{"formula": "LaAcCl₆", "sg": "P6̄", "xc": "G0W0 from r2SCAN, before the exciton", "calculated band gap by G0W0, before the exciton [eV]": 7.82}
{"formula": "CsLi₂BS₃", "sg": "Pnma", "xc": "G0W0 from r2SCAN, before the exciton", "calculated band gap by G0W0, before the exciton [eV]": 5.36}
{"formula": "layered antiperovskite Li7O2Br3", "sg": "I4/mmm", "xc": "G0W0 from r2SCAN, before the exciton", "calculated band gap by G0W0, before the exciton [eV]": 7.12}
{"formula": "Sr(BrO₃)₂", "sg": "Cc", "xc": "G0W0 from r2SCAN, before the exciton", "calculated band gap by G0W0, before the exciton [eV]": 7.57}
{"formula": "Li2BeH4", "sg": "P21/c", "xc": "G0W0 from r2SCAN, before the exciton", "calculated band gap by G0W0, before the exciton [eV]": 7.27}
{"formula": "LiGaS2", "sg": "Pna21", "xc": "G0W0 from r2SCAN, before the exciton", "calculated band gap by G0W0, before the exciton [eV]": 4.91}
{"formula": "SrO₂", "sg": "I4/mmm", "xc": "G0W0 from r2SCAN, before the exciton", "calculated band gap by G0W0, before the exciton [eV]": 5.92}
{"formula": "tetragonal Na3PS4", "sg": "P-421c", "xc": "G0W0 from r2SCAN, before the exciton", "calculated band gap by G0W0, before the exciton [eV]": 4.48}
{"formula": "TlI", "sg": "Cmcm", "xc": "G0W0 from r2SCAN, before the exciton", "calculated band gap by G0W0, before the exciton [eV]": 3.26}
{"formula": "anti-Ruddlesden-Popper Sr₄P₂O", "xc": "G0W0 from r2SCAN, before the exciton", "calculated band gap by G0W0, before the exciton [eV]": 2.42}
{"formula": "Zn₃(SO₄)₂(TeO₃)", "sg": "P1", "xc": "G0W0 from r2SCAN, before the exciton", "calculated band gap by G0W0, before the exciton [eV]": 7.07}
{"formula": "Ag2HgI4", "sg": "I-4", "xc": "G0W0 from r2SCAN, before the exciton", "calculated band gap by G0W0, before the exciton [eV]": 2.57}
{"formula": "ThOsO₄F₄", "sg": "F4̄3m", "xc": "G0W0 from r2SCAN, before the exciton", "calculated band gap by G0W0, before the exciton [eV]": 6.26}
{"formula": "tetragonal Mg₂CoH₅", "xc": "G0W0 from r2SCAN, before the exciton", "calculated band gap by G0W0, before the exciton [eV]": 1.02}
{"formula": "Li₂BeF₄", "sg": "Fd3̄m", "xc": "G0W0 from r2SCAN, before the exciton", "calculated band gap by G0W0, before the exciton [eV]": 14.72}
{"formula": "CaSnGeO5", "sg": "C2/c", "xc": "G0W0 from r2SCAN, before the exciton", "calculated band gap by G0W0, before the exciton [eV]": 5.34}
{"formula": "scheelite-type RbTcO₄", "xc": "G0W0 from r2SCAN, before the exciton", "calculated band gap by G0W0, before the exciton [eV]": 6.62}
{"formula": "Cs2SiF6", "sg": "P63mc", "xc": "G0W0 from r2SCAN, before the exciton", "calculated band gap by G0W0, before the exciton [eV]": 12.03}
{"formula": "LiHSO4", "sg": "P1", "xc": "G0W0 from r2SCAN, before the exciton", "calculated band gap by G0W0, before the exciton [eV]": 10.03}
{"formula": "KCl3", "sg": "Pnma", "xc": "G0W0 from r2SCAN, before the exciton", "calculated band gap by G0W0, before the exciton [eV]": 5.45}
{"formula": "K₂(H₂SO₄)(HSO₄)₂", "sg": "Fdd2", "xc": "G0W0 from r2SCAN, before the exciton", "calculated band gap by G0W0, before the exciton [eV]": 9.56}
{"formula": "YH2Cl", "sg": "R-3m", "xc": "G0W0 from r2SCAN, before the exciton", "calculated band gap by G0W0, before the exciton [eV]": 3.40}
{"formula": "SrZn₂P₂", "sg": "P3̄m1", "xc": "G0W0 from r2SCAN, before the exciton", "calculated band gap by G0W0, before the exciton [eV]": 1.67}
{"formula": "Ba₂AlTaO₆", "sg": "Fm3̄m", "xc": "G0W0 from r2SCAN, before the exciton", "calculated band gap by G0W0, before the exciton [eV]": 5.70}
{"formula": "Li₂C₂O₄", "sg": "C2/m", "xc": "G0W0 from r2SCAN, before the exciton", "calculated band gap by G0W0, before the exciton [eV]": 6.71}
{"formula": "thoreaulite (SnTa₂O₆)", "xc": "G0W0 from r2SCAN, before the exciton", "calculated band gap by G0W0, before the exciton [eV]": 3.71}
{"formula": "Cs₅Na₃Br₈", "sg": "Pmmm", "xc": "G0W0 from r2SCAN, before the exciton", "calculated band gap by G0W0, before the exciton [eV]": 6.38}
{"formula": "ZrNCl", "sg": "P2₁3", "xc": "G0W0 from r2SCAN, before the exciton", "calculated band gap by G0W0, before the exciton [eV]": 3.66}
{"formula": "Na₆P₄O₁₀·4H₂O", "sg": "P1̄", "xc": "G0W0 from r2SCAN, before the exciton", "calculated band gap by G0W0, before the exciton [eV]": 6.63}
{"formula": "NaAlS₂", "sg": "I4/mcm", "xc": "G0W0 from r2SCAN, before the exciton", "calculated band gap by G0W0, before the exciton [eV]": 5.25}
{"formula": "CsScS2", "sg": "I-42d", "xc": "G0W0 from r2SCAN, before the exciton", "calculated band gap by G0W0, before the exciton [eV]": 4.90}
{"formula": "vacancy-ordered double perovskite Cs₂HfBr₆", "xc": "G0W0 from r2SCAN, before the exciton", "calculated band gap by G0W0, before the exciton [eV]": 5.77}